Compound	Case	Functional	Remark	Reaction energy for filling the oxygen vacancy with ½N₂ (charge state 0 → -1, Fermi level at the CBM, negative if favorable) [eV]	Reaction energy for filling the oxygen vacancy with ½N₂ (charge state +2 → -1, Fermi level at the CBM, negative if favorable) [eV]
N occupying the oxygen site in underdense a-InGaZnO₄ (ρ = 5.24 g cm⁻³)	at the oxygen site bound to gallium at 1.86 and 1.90 Å and to zinc at 2.03 and 2.27 Å prior to defect formation	HSE06	a learned potential made the glass; not checked against measurements, and a related check on crystals missed; one site in one model	-0.80	-0.40